Relaxed structures from a DFT study of H on O's site in a stack of amorphous Ta2O5 between TiN(001) electrodes with 5.2 more O per nm²

They can include metastable forms and reference structures, such as a clean host or a free molecule. Learned potentials proposed many of the starting structures, and made any amorphous part.

A periodic cell (HN65O111Ta40Ti65), relaxed in r2SCAN:
282
Lattice="10.79 0 0 0 10.79 0 -1.1909 1.031 29.9205" pbc="T T T"
Ti 9.635 1.376 0.046
Ti 10.433 7.939 0.025
Ti 7.113 2.936 0.075
Ti 0.597 3.817 0.112
Ti 6.336 7.183 0.1
Ti 1.321 10.463 0.122
N 2.6 4.239 0.227
N 7.548 0.905 0.316
N 0.957 1.756 0.302
N 5.052 2.556 0.278
N 9.204 3.368 0.32
N 6.761 5.03 0.305
N 0.08 5.91 0.262
N 4.214 6.762 0.266
N 8.391 7.544 0.256
N 1.78 8.416 0.291
N 5.93 9.243 0.288
N 10.051 10.048 0.308
N 3.4 0.123 0.394
Ti 5.492 0.503 0.407
N 9.644 1.339 2.345
N 7.139 2.989 2.341
N 0.511 3.833 2.303
Ti 2.594 4.238 2.333
N 4.657 4.662 2.312
Ti 6.742 5.074 2.33
N 8.807 5.479 2.336
Ti 0.085 5.908 2.322
N 2.164 6.316 2.311
Ti 4.223 6.723 2.313
N 6.316 7.135 2.303
Ti 8.396 7.548 2.34
N 10.465 7.97 2.307
Ti 1.775 8.381 2.337
N 3.83 8.808 2.339
N 7.979 9.631 2.332
N 1.326 10.464 2.317
Ti 3.368 0.102 2.401
N 5.49 0.511 2.35
Ti 7.608 0.919 2.4
Ti 0.933 1.761 2.364
N 2.999 2.178 2.391
Ti 5.031 2.624 2.376
Ti 9.222 3.424 2.356
Ti 5.902 9.179 2.384
Ti 10.054 10.04 2.353
Ti 5.496 0.506 4.433
N 2.584 4.248 4.439
N 0.083 5.902 4.438
N 4.241 6.729 4.449
Ti 6.321 7.143 4.447
N 1.745 8.392 4.437
N 7.565 0.921 4.5
Ti 9.628 1.344 4.48
N 0.918 1.754 4.469
Ti 3.003 2.175 4.537
N 5.071 2.589 4.487
Ti 7.141 3.002 4.54
N 9.219 3.416 4.475
Ti 0.503 3.84 4.458
Ti 4.652 4.664 4.458
N 6.728 5.074 4.482
Ti 8.802 5.485 4.465
Ti 2.158 6.318 4.471
N 8.384 7.557 4.463
Ti 10.452 7.965 4.473
Ti 3.828 8.799 4.488
N 5.905 9.216 4.477
Ti 7.976 9.635 4.476
N 10.044 10.055 4.468
Ti 1.329 10.464 4.45
N 3.409 10.88 4.489
Ti 2.592 4.252 6.547
Ti 0.038 5.896 6.542
Ti 1.738 8.419 6.526
N 5.495 0.515 6.612
Ti 7.57 0.913 6.613
N 9.626 1.347 6.647
Ti 0.888 1.723 6.575
N 2.998 2.166 6.639
Ti 5.092 2.61 6.615
Ti 9.212 3.431 6.608
N 0.501 3.831 6.598
N 4.662 4.655 6.621
Ti 6.729 5.098 6.627
N 8.788 5.492 6.602
N 2.157 6.32 6.578
Ti 4.282 6.696 6.559
N 6.31 7.143 6.616
Ti 8.348 7.546 6.6
N 10.445 7.983 6.594
N 3.827 8.795 6.586
Ti 5.918 9.219 6.586
N 7.976 9.639 6.627
Ti 10.036 10.075 6.572
N 1.329 10.468 6.594
Ti 3.42 10.882 6.574
N 7.149 3.01 6.678
N 0.942 1.736 8.616
Ti 3.006 2.15 8.64
N 2.584 4.245 8.579
N 0.06 5.903 8.602
N 4.232 6.693 8.646
N 1.721 8.396 8.557
N 5.89 9.222 8.603
N 3.415 10.884 8.647
N 7.568 0.935 8.739
N 5.064 2.604 8.741
Ti 7.158 3.043 8.724
N 9.238 3.452 8.671
Ti 2.137 6.333 8.709
N 8.363 7.546 8.652
Ti -0.311 7.996 8.71
Ti 3.804 8.762 8.694
N 10.043 10.082 8.674
Ti 0.508 3.863 8.787
N 6.716 5.086 8.782
Ti 1.319 10.46 8.947
Ti 5.504 0.483 8.987
Ti 9.678 1.343 8.975
Ti 6.272 7.142 9.027
Ti 7.973 9.641 8.968
Ti 4.518 4.643 9.089
Ti 8.832 5.545 9.132
O 3.625 8.801 10.523
O 0.717 3.765 10.591
O 2.077 6.331 10.559
O -0.326 7.987 10.569
H 7.79 3.214 10.732
O 1.609 10.455 10.703
O 5.245 11.016 10.726
O 10.049 1.515 10.793
O 6.161 7.433 10.795
O 7.754 9.506 10.75
O 3.956 4.509 10.9
O 9.007 5.774 10.908
O 3.22 1.716 11.177
Ta 3.463 10.414 11.403
Ta 0.266 2.567 12.012
O 5.852 2.902 12.042
Ta 9.929 7.16 12.084
Ta 2.332 5.622 12.212
Ta 6.723 8.713 12.195
Ta 3.971 3.041 12.301
Ta 7.601 3.466 12.576
O 9.597 3.453 12.706
O 2.047 3.66 12.715
O 0.506 5.977 12.737
O 4.779 9.431 12.658
O 8.22 7.705 12.813
O 3.022 7.142 12.987
O -0.056 8.691 13.01
O 0.847 1.109 13.12
O 2.585 10 13.181
O 7.081 10.312 13.23
O 7.056 5.077 13.277
O 4.235 4.88 13.397
O 5.697 7.504 13.639
O 7.645 2.19 13.922
Ta 0.662 10.126 13.928
O 4.093 2.014 13.953
Ta 3.784 8.538 14.123
O 9.56 10.767 14.081
Ta 5.599 5.749 14.483
Ta 7.876 11.208 14.681
O 1.786 8.451 14.9
O 5.743 3.937 15.46
O 4.233 6.853 15.46
O 4.32 9.714 15.522
O 6.074 0.992 15.748
Ta 4.673 2.424 15.69
O 7.321 9.609 15.74
O 7.101 6.28 15.83
O 9.784 7.88 15.767
O 0.566 10.415 15.829
O 3.122 3.442 16.111
O 1.021 5.768 16.195
Ta 0.879 7.599 16.441
O 8.918 1.028 16.469
Ta 8.041 8.006 16.492
O 0.609 2.663 16.557
Ta 0.123 0.996 17.093
Ta 5.411 10.26 17.073
O 5.786 8.36 17.239
O 4.236 1.329 17.346
Ta 1.807 4.244 17.253
O 2.57 7.976 17.318
O 7.687 3.268 17.476
Ta 4.183 6.977 17.547
O 5.361 5.43 17.558
Ta 7.166 5.086 17.693
O 8.469 6.498 17.867
O 2.941 5.523 17.966
O 8.588 8.946 17.995
O 0.165 7.732 18.244
O 6.784 11.087 18.217
O 1.602 11.24 18.155
Ta 8.117 1.597 18.298
O 4.126 10.055 18.605
O 9.919 1.165 18.742
O 2.527 2.941 18.721
O 0.483 4.365 18.703
Ta 3.144 1.075 19.128
O 4.564 7.511 19.279
Ta 9.4 7.724 19.378
O 7.076 5.08 19.522
O 8.019 2.339 20.053
O 7.437 7.91 20.142
O 4.675 1.264 20.335
Ta 1.205 3.605 20.27
Ta 3.642 8.828 20.321
O 9.255 6.246 20.478
O 2.522 10.403 20.619
O 1.897 1.825 20.726
O 9.684 9.034 20.784
O 2.393 4.805 20.939
O 2.728 7.477 21.148
O 7.079 10.575 21.143
O -0.448 3.409 21.192
Ta 7.236 6.25 21.16
O 5.355 5.958 21.381
O 4.814 9.281 21.635
Ta 8.514 3.042 21.781
Ta 8.115 9.19 21.837
Ta 5.632 0.834 21.971
O 7.934 4.732 22.212
Ta 3.581 5.898 22.164
O 6.7 2.263 22.306
Ta 2.06 11.509 22.422
O 7.483 7.558 22.619
O 3.977 1.426 22.905
O 3.983 4.323 23.136
O 0.402 11.046 23.051
O 1.825 5.944 23.222
O 9.156 2.14 23.301
O 1.799 2.42 23.306
O 8.795 10.08 23.325
O 4.225 7.271 23.382
O 2.825 9.956 23.432
O 5.81 10.395 23.559
Ta 4.429 9.116 23.784
Ta 3.327 2.941 24.345
Ta 9.691 11.463 24.399
Ta 1.375 5.897 24.966
O 0.452 7.624 25.016
O 5.154 3.049 25.27
O 2.426 4.24 25.331
O -0.268 5.049 25.457
O 0.291 1.356 25.552
O 4.567 8.742 25.627
O 3.007 1.463 25.678
O 8.352 1.235 25.756
O 7.852 4.27 25.869
O 9.557 9.993 25.869
O 5.474 5.926 25.979
O 2.641 6.852 26.031
O 1.318 9.837 26.324
Ta 6.07 4.182 26.359
O 9.201 7.215 26.425
Ta -0.078 8.568 26.536
Ta 9.148 5.428 26.734
Ta 4.317 7.184 26.762
Ta 1.667 11.677 26.829
Ta 8.786 11.208 27.416
O 1.876 2.534 28.04
O 5.821 3.74 28.13
O 7.616 6.007 28.069
O 0.777 7.63 28.055
O 7.066 10.729 28.111
O -0.087 11.483 28.136
O 8.529 2.207 28.203
O -0.655 4.841 28.195
O 3.679 5.874 28.153
O 5.04 8.158 28.206
O 9.349 9.269 28.16
O 2.71 10.56 28.199
Ti 1.834 3.083 29.714
Ti 7.593 6.406 29.777
Ti 0.987 7.424 29.823
Ti 2.663 9.945 29.84
Ti 3.454 5.68 29.892
Ti 6.768 10.681 29.91

A periodic cell (HN65O111Ta40Ti65), relaxed in r2SCAN:
282
Lattice="10.79 0 0 0 10.79 0 -1.1909 1.031 29.9205" pbc="T T T"
Ti 10.386 7.916 0.027
Ti 9.583 1.352 0.054
Ti 7.065 2.914 0.091
Ti 0.545 3.791 0.128
Ti 6.288 7.161 0.121
Ti 1.277 10.445 0.129
N 2.553 4.217 0.239
N 7.502 0.877 0.321
N 0.908 1.729 0.316
N 5 2.535 0.279
N 9.158 3.344 0.328
N 6.712 5.005 0.308
N 0.033 5.887 0.271
N 4.166 6.738 0.281
N 8.345 7.522 0.263
N 1.733 8.39 0.308
N 5.882 9.216 0.3
N 10.002 10.023 0.321
N 3.344 0.096 0.404
Ti 5.44 0.475 0.413
N 7.087 2.96 2.346
N 0.46 3.806 2.316
Ti 2.544 4.212 2.342
N 4.604 4.636 2.332
Ti 6.688 5.043 2.337
N 8.756 5.451 2.347
Ti 0.031 5.876 2.331
N 2.112 6.288 2.334
Ti 4.171 6.697 2.323
N 6.263 7.106 2.315
Ti 8.346 7.517 2.35
N 10.414 7.942 2.326
Ti 1.719 8.352 2.348
N 7.927 9.601 2.347
N 1.271 10.433 2.342
N 5.436 0.481 2.358
Ti 7.548 0.887 2.403
N 9.591 1.308 2.363
Ti 0.882 1.734 2.377
N 2.944 2.15 2.401
Ti 4.978 2.59 2.378
Ti 9.17 3.397 2.368
N 3.775 8.778 2.359
Ti 5.85 9.158 2.391
Ti 9.997 10.01 2.363
Ti 3.32 10.862 2.412
Ti 5.434 0.471 4.429
N 7.506 0.886 4.496
Ti 9.574 1.308 4.513
N 0.861 1.724 4.486
Ti 2.941 2.148 4.548
N 5.015 2.556 4.481
Ti 7.087 2.972 4.541
N 9.164 3.383 4.489
Ti 0.448 3.805 4.464
N 2.526 4.217 4.453
Ti 4.601 4.635 4.488
N 6.675 5.042 4.487
Ti 8.745 5.454 4.475
N 0.027 5.866 4.458
Ti 2.103 6.285 4.499
N 4.183 6.698 4.462
Ti 6.26 7.11 4.455
N 8.328 7.523 4.474
Ti 10.398 7.929 4.497
N 1.687 8.358 4.456
Ti 3.763 8.762 4.514
N 5.845 9.182 4.488
Ti 7.923 9.594 4.497
N 9.986 10.019 4.472
Ti 1.267 10.433 4.484
N 3.349 10.848 4.501
N 5.429 0.473 6.621
Ti 7.491 0.876 6.598
Ti 0.831 1.717 6.59
N 2.938 2.137 6.629
Ti 5.036 2.553 6.598
Ti 9.161 3.412 6.616
N 0.442 3.795 6.634
Ti 2.512 4.228 6.564
Ti 6.694 5.064 6.623
N 8.732 5.453 6.625
Ti -0.024 5.843 6.578
N 2.098 6.284 6.615
Ti 4.224 6.685 6.575
N 6.247 7.108 6.629
Ti 8.28 7.496 6.618
N 10.382 7.934 6.614
Ti 1.674 8.358 6.554
N 3.759 8.762 6.616
Ti 5.846 9.182 6.595
N 7.908 9.596 6.643
Ti 9.97 10.016 6.575
N 1.265 10.433 6.647
Ti 3.364 10.841 6.584
N 9.562 1.31 6.66
N 7.094 2.971 6.669
N 4.609 4.624 6.656
Ti 2.964 2.148 8.6
N 2.539 4.211 8.608
N -0.006 5.834 8.648
N 1.636 8.355 8.611
N 5.803 9.198 8.628
N 7.48 0.889 8.717
N 0.876 1.718 8.671
N 5.021 2.515 8.671
Ti 7.084 2.967 8.724
N 9.169 3.422 8.721
Ti 2.1 6.27 8.719
N 4.174 6.679 8.683
N 8.277 7.487 8.671
Ti 10.405 7.944 8.699
Ti 3.724 8.734 8.704
N 9.979 10.009 8.667
N 3.341 10.873 8.665
Ti 9.566 1.275 8.813
N 6.682 5.052 8.774
Ti 1.237 10.414 8.82
Ti 0.468 3.82 8.874
Ti 4.579 4.613 8.87
Ti 7.895 9.618 8.898
Ti 5.411 0.469 8.953
Ti 6.215 7.131 9.045
Ti 8.743 5.445 9.165
O 1.982 6.197 10.637
O 10.22 7.809 10.581
O 3.405 8.902 10.563
O 9.821 1.238 10.71
O 0.828 3.572 10.674
O 4.442 4.173 10.738
O 7.671 9.577 10.723
O 1.433 10.752 10.748
O 6.111 7.485 10.815
O 5.115 11.156 10.78
O 7.292 2.88 10.999
O 8.825 5.436 11.073
H 7.145 1.933 11.174
O 2.937 1.83 11.384
Ta 3.378 10.494 11.443
Ta 0.623 1.805 11.453
Ta 6.603 8.869 12.131
Ta 9.654 7.2 12.165
Ta 3.971 3.307 12.311
Ta 1.836 5.786 12.376
Ta 8.371 3.673 12.49
O 10.094 3.155 12.555
O 4.729 9.446 12.648
O 2.376 4.042 12.91
O 8.073 7.889 12.886
O 0.072 5.952 12.989
O -0.081 8.596 12.983
O 2.96 6.999 13.12
O 0.863 1.007 13.15
O 2.549 9.933 13.185
O 7.02 10.492 13.175
O 4.968 4.742 13.25
O 7.666 5.147 13.522
O 5.708 7.539 13.596
O 7.797 2.335 13.689
O 4.521 2.141 13.781
Ta 0.655 10.024 13.963
O 9.569 10.708 14.035
Ta 3.848 8.479 14.17
Ta 6.046 5.791 14.405
Ta 7.923 0.55 14.573
O 1.802 8.44 14.928
O 4.415 6.865 15.454
O 4.398 9.719 15.469
Ta 4.832 2.543 15.617
O 5.907 4.062 15.581
O 6.198 1.082 15.695
O 7.459 9.721 15.684
O 9.875 7.977 15.829
O 0.595 10.438 15.825
O 7.27 6.392 15.896
O 3.209 3.467 15.954
O 1.072 5.783 16.2
O 9.006 1.14 16.41
O 0.717 2.72 16.47
Ta 0.935 7.602 16.511
Ta 8.121 8.17 16.57
Ta 0.189 1.072 17.028
Ta 5.505 10.359 17.032
Ta 1.927 4.246 17.195
O 5.932 8.465 17.211
O 4.343 1.406 17.257
O 2.665 7.999 17.302
O 7.847 3.352 17.494
Ta 4.304 7.011 17.479
Ta 7.319 5.166 17.748
O 5.529 5.524 17.682
O 3.088 5.532 17.852
O 8.571 6.617 17.944
O 8.704 9.079 18.061
O 1.685 11.309 18.081
O 6.864 11.163 18.168
Ta 8.22 1.663 18.275
O 0.269 7.756 18.321
O 4.212 10.137 18.538
O 0.58 4.399 18.633
O 10.031 1.262 18.698
O 2.632 2.989 18.659
Ta 3.218 1.118 19.069
O 4.66 7.607 19.216
Ta 9.493 7.775 19.448
O 7.264 5.09 19.581
O 8.091 2.341 20.046
Ta 1.244 3.639 20.222
O 7.506 7.936 20.166
O 4.728 1.317 20.306
Ta 3.697 8.857 20.272
O 2.579 10.444 20.547
O 9.368 6.335 20.576
O 1.941 1.864 20.663
O 9.717 9.123 20.83
O 2.432 4.832 20.905
O 2.79 7.495 21.088
O 7.096 10.613 21.135
O -0.405 3.462 21.15
Ta 7.285 6.285 21.205
O 5.407 5.979 21.366
O 4.841 9.31 21.611
Ta 8.561 3.083 21.773
Ta 8.125 9.235 21.846
Ta 5.657 0.887 21.953
Ta 3.613 5.922 22.145
O 7.995 4.768 22.247
O 6.737 2.311 22.28
Ta 2.074 11.537 22.371
O 7.499 7.601 22.647
O 3.995 1.46 22.876
O 0.419 11.082 23.009
O 3.995 4.349 23.124
O 1.852 5.989 23.192
O 9.201 2.178 23.284
O 1.815 2.441 23.267
O 4.254 7.303 23.346
O 8.799 10.122 23.34
O 2.839 9.988 23.383
O 5.821 10.431 23.542
Ta 4.442 9.15 23.755
Ta 3.328 2.959 24.332
Ta 9.704 11.495 24.401
Ta 1.361 5.923 24.931
O 0.423 7.638 25.002
O 5.14 3.086 25.276
O 2.406 4.257 25.292
O -0.274 5.062 25.447
O 0.306 1.363 25.548
O 4.547 8.751 25.601
O 8.368 1.255 25.748
O 3.001 1.479 25.672
O 7.836 4.273 25.875
O 9.553 10.005 25.871
O 5.458 5.953 25.995
O 2.614 6.862 26.013
O 1.309 9.836 26.329
Ta 6.055 4.208 26.38
O 9.191 7.212 26.439
Ta -0.096 8.571 26.537
Ta 9.144 5.421 26.733
Ta 4.288 7.209 26.758
Ta 1.674 11.677 26.833
Ta 8.768 11.201 27.416
O 1.849 2.518 28.049
O 5.788 3.735 28.138
O 3.633 5.881 28.144
O 7.585 5.986 28.064
O 0.75 7.627 28.06
O 7.042 10.714 28.105
O -0.114 11.471 28.139
O 8.492 2.19 28.21
O -0.685 4.822 28.203
O 4.99 8.163 28.213
O 9.319 9.261 28.162
O 2.694 10.554 28.208
Ti 1.788 3.063 29.73
Ti 7.548 6.38 29.774
Ti 0.939 7.399 29.828
Ti 2.616 9.923 29.847
Ti 3.41 5.66 29.878
Ti 6.724 10.656 29.9

A periodic cell (HN65O111Ta40Ti65), relaxed in r2SCAN:
282
Lattice="10.79 0 0 0 10.79 0 -1.1909 1.031 29.9205" pbc="T T T"
Ti 9.585 1.352 0.024
Ti 7.07 2.913 0.05
Ti 10.385 7.916 -0.002
Ti 0.547 3.789 0.087
Ti 6.298 7.158 0.083
Ti 1.282 10.441 0.103
N 5.006 2.535 0.244
N 2.555 4.216 0.203
N 0.035 5.885 0.242
N 4.167 6.734 0.242
N 8.349 7.517 0.228
N 7.505 0.879 0.283
N 0.911 1.733 0.28
N 9.162 3.345 0.303
N 6.718 5.003 0.277
N 1.738 8.387 0.269
N 5.886 9.214 0.261
N 10.004 10.02 0.279
N 3.35 0.094 0.363
Ti 5.443 0.474 0.367
N 5.442 0.482 2.309
N 9.596 1.308 2.322
Ti 0.882 1.737 2.332
Ti 4.985 2.591 2.331
N 7.091 2.962 2.312
Ti 9.176 3.401 2.344
N 0.466 3.808 2.285
Ti 2.544 4.215 2.306
N 4.609 4.636 2.289
Ti 6.697 5.041 2.3
N 8.763 5.452 2.315
Ti 0.033 5.874 2.29
N 2.115 6.289 2.293
Ti 4.181 6.703 2.28
N 6.269 7.106 2.273
Ti 8.35 7.512 2.318
N 10.42 7.94 2.286
Ti 1.729 8.346 2.308
N 3.781 8.777 2.31
Ti 5.851 9.159 2.345
N 7.932 9.602 2.3
Ti 10.006 10.013 2.322
N 1.276 10.434 2.294
Ti 7.554 0.892 2.361
N 2.95 2.152 2.356
Ti 3.324 10.859 2.368
Ti 5.444 0.47 4.379
N 7.511 0.886 4.445
N 0.871 1.727 4.433
N 5.019 2.559 4.43
Ti 0.462 3.808 4.437
N 2.536 4.222 4.409
Ti 4.601 4.643 4.442
N 6.68 5.049 4.447
Ti 8.754 5.47 4.446
N 0.036 5.871 4.428
N 4.187 6.702 4.417
Ti 6.267 7.108 4.409
N 8.337 7.528 4.432
N 1.696 8.363 4.413
N 5.852 9.182 4.435
Ti 7.934 9.591 4.444
N 9.997 10.016 4.419
Ti 1.276 10.438 4.42
Ti 9.579 1.298 4.472
Ti 2.955 2.155 4.496
Ti 7.08 2.978 4.508
N 9.169 3.386 4.469
Ti 2.109 6.285 4.454
Ti 10.411 7.937 4.451
Ti 3.768 8.765 4.461
N 3.358 10.851 4.453
Ti 7.484 0.856 6.535
Ti 0.846 1.703 6.537
Ti 5.031 2.551 6.537
Ti 9.182 3.423 6.532
Ti 2.513 4.242 6.505
Ti 4.227 6.709 6.525
Ti 8.294 7.509 6.549
Ti 1.698 8.371 6.508
Ti 5.843 9.179 6.535
Ti 10.006 10.014 6.506
Ti 3.374 10.837 6.526
N 5.435 0.472 6.555
N 9.564 1.31 6.599
N 2.948 2.141 6.579
N 7.098 2.977 6.613
N 0.45 3.799 6.617
N 4.609 4.637 6.589
Ti 6.691 5.089 6.583
N 8.742 5.458 6.608
Ti -0.012 5.859 6.564
N 2.106 6.294 6.576
N 6.256 7.119 6.572
N 10.4 7.941 6.574
N 3.768 8.77 6.579
N 7.92 9.596 6.582
N 1.284 10.438 6.588
N 0.869 1.701 8.547
Ti 3.014 2.146 8.549
N 7.47 0.891 8.638
N 5.028 2.522 8.646
Ti 6.982 2.953 8.577
N 2.541 4.215 8.576
N 0.028 5.843 8.618
N 4.179 6.716 8.635
N 8.294 7.526 8.638
N 1.666 8.374 8.559
N 5.823 9.185 8.564
N 10.014 10.013 8.603
N 3.362 10.89 8.608
Ti 9.561 1.166 8.689
N 6.676 5.07 8.711
Ti 2.102 6.284 8.716
Ti -0.331 8.015 8.689
Ti 3.707 8.744 8.701
N 9.128 3.415 8.836
Ti 0.6 3.806 8.811
Ti 5.457 0.403 8.943
Ti 4.571 4.665 8.856
Ti 7.912 9.583 8.862
Ti 1.301 10.509 8.876
Ti 8.719 5.615 9.075
Ti 6.178 7.182 9.061
H 9.197 3.32 9.859
O 3.329 8.985 10.534
O 9.68 1.08 10.604
O 2.059 6.181 10.604
O -0.411 7.98 10.57
O 0.86 3.374 10.653
O 4.445 4.429 10.658
O 7.742 9.584 10.67
O 5.283 10.824 10.71
O 1.512 11.017 10.749
O 6.049 7.572 10.803
O 8.869 5.767 10.887
O 3.569 1.774 11.403
Ta 3.445 10.546 11.503
Ta 0.256 1.82 11.556
O 6.47 3.063 11.828
Ta 9.724 7.2 12.065
Ta 6.638 8.972 12.106
Ta 4.421 3.307 12.199
O 9.639 3.043 12.306
Ta 1.994 5.737 12.356
O 2.666 4.036 12.731
O 8.121 7.927 12.745
O 4.726 9.502 12.697
O 0.178 5.923 12.842
Ta 7.934 3.524 12.89
O -0.055 8.607 13.039
O 3.033 7.032 13.129
O 0.802 1.021 13.176
O 2.544 9.974 13.216
O 7.051 10.535 13.207
O 5.043 4.895 13.309
O 7.669 5.226 13.622
O 5.773 7.668 13.673
O 4.591 2.278 13.921
Ta 0.66 10.012 14.016
O 9.566 10.693 14.125
Ta 3.843 8.524 14.2
O 7.799 2.352 14.285
Ta 5.979 5.922 14.51
Ta 7.916 11.217 14.744
O 1.824 8.438 14.968
O 4.43 6.874 15.512
O 4.362 9.717 15.549
Ta 4.862 2.575 15.726
O 5.891 4.128 15.692
O 7.446 9.607 15.727
O 6.138 1.004 15.824
O 9.89 7.955 15.886
O 0.596 10.41 15.895
O 3.195 3.436 16.035
O 7.288 6.383 16.008
O 1.08 5.787 16.225
O 8.988 1.015 16.538
O 0.685 2.687 16.538
Ta 0.96 7.601 16.558
Ta 8.166 8.107 16.65
Ta 0.183 1.036 17.116
Ta 1.913 4.239 17.227
Ta 5.431 10.348 17.15
O 5.871 8.459 17.308
O 4.311 1.401 17.39
O 2.673 8 17.356
O 7.801 3.286 17.567
Ta 4.31 7.016 17.566
Ta 7.32 5.124 17.806
O 5.543 5.546 17.814
O 3.086 5.519 17.877
O 8.604 6.563 18.022
O 8.719 9.045 18.134
O 1.664 11.278 18.173
O 6.839 11.098 18.264
Ta 8.195 1.608 18.363
O 0.288 7.728 18.374
O 4.146 10.118 18.643
O 2.586 2.995 18.712
O 0.556 4.422 18.665
O 10.023 1.276 18.786
Ta 3.193 1.137 19.14
O 4.598 7.588 19.315
Ta 9.516 7.742 19.509
O 7.303 5.044 19.648
O 8.058 2.306 20.123
O 7.509 7.909 20.199
Ta 1.216 3.66 20.253
Ta 3.635 8.86 20.344
O 4.708 1.328 20.364
O 2.542 10.462 20.646
O 1.915 1.888 20.721
O 9.375 6.329 20.669
O 2.421 4.846 20.916
O 9.703 9.12 20.866
O -0.438 3.489 21.183
O 2.722 7.502 21.158
O 7.052 10.604 21.165
Ta 7.274 6.272 21.252
O 5.393 5.973 21.391
O 4.811 9.287 21.662
Ta 8.544 3.101 21.816
Ta 8.095 9.226 21.859
Ta 5.646 0.9 22.005
Ta 3.599 5.921 22.164
O 6.72 2.32 22.349
O 7.966 4.777 22.325
Ta 2.056 11.544 22.414
O 7.462 7.607 22.683
O 3.966 1.467 22.91
O 0.396 11.07 23.038
O 3.982 4.349 23.14
O 1.826 5.952 23.204
O 9.195 2.189 23.31
O 1.784 2.455 23.306
O 8.764 10.127 23.347
O 4.218 7.292 23.383
O 2.82 9.995 23.44
O 5.792 10.445 23.58
Ta 4.423 9.149 23.778
Ta 3.31 2.963 24.346
Ta 9.69 11.487 24.396
Ta 1.359 5.911 24.942
O 0.415 7.628 24.984
O 5.143 3.053 25.258
O 2.418 4.268 25.334
O -0.28 5.049 25.432
O 0.288 1.366 25.552
O 4.568 8.753 25.62
O 8.344 1.246 25.743
O 2.994 1.476 25.674
O 7.835 4.266 25.838
O 9.543 10.001 25.858
O 5.449 5.926 25.952
O 2.61 6.888 26.007
Ta 6.056 4.188 26.343
O 1.297 9.83 26.307
O 9.173 7.209 26.403
Ta -0.102 8.566 26.512
Ta 9.131 5.42 26.701
Ta 4.294 7.189 26.73
Ta 1.659 11.672 26.819
Ta 8.759 11.196 27.4
O 1.841 2.523 28.023
O 7.579 5.982 28.038
O 0.739 7.61 28.03
O 5.793 3.728 28.108
O 3.639 5.861 28.116
O 9.314 9.249 28.137
O 7.032 10.71 28.079
O -0.116 11.464 28.12
O 8.493 2.194 28.184
O -0.691 4.824 28.173
O 5.005 8.14 28.188
O 2.696 10.541 28.177
Ti 1.787 3.066 29.701
Ti 7.55 6.38 29.745
Ti 3.411 5.657 29.848
Ti 0.941 7.396 29.796
Ti 2.62 9.917 29.814
Ti 6.726 10.653 29.874
